Simulation summary

| formula | system | method | distance from O to its nearest bonded Hf neighbour [Å] | longest O–Hf bond length [Å] | O(surface)-Si(adsorbate) bond distance [Å] |
|---|---|---|---|---|---|
| hydroxylated monoclinic HfO2(-111) surface (2.3 terminal OH/nm², 2.3 bridging OH/nm²) | surface O atom (bonded to 3 Hf, and to Si of the adsorbate; 1.4 Å below the adsorbate-free surface's top heavy atom) beside intact adsorbed SiH3(NEt2), adsorbed at a surface density of 0.76 × 10¹⁴ per cm² | r2SCAN+rVV10 | 2.16 | 2.24 | 1.80 |